Computed values

r2SCAN gives an O atom (neighbours Ga at 1.84 Å (which has 4 O), Ga at 1.90 Å (4 O), In at 2.11 Å (4 O); 2.3 Å from the defect) at an O vacancy (charge +2; the missing O was bonded to 1 In and 2 Ga; nearest metals In at 2.5 Å, Ga at 2.6 Å, Ga at 2.8 Å, Zn at 3.3 Å and Zn at 3.3 Å) in low-density a-InGaZnO4 model with ρ = 4.75 g·cm⁻³ (remark: not checked against measurements; a learned potential made the glass; without the cell's charged background, about 0.2 eV higher per unit of positive charge; with the core hole its sign may differ) an initial-state O 1s binding-energy shift (relative to its element's mean in the defect-free film) of 0.70 eV and an initial-state O 1s binding-energy shift (relative to the same atom without the defect) of 0.70 eV.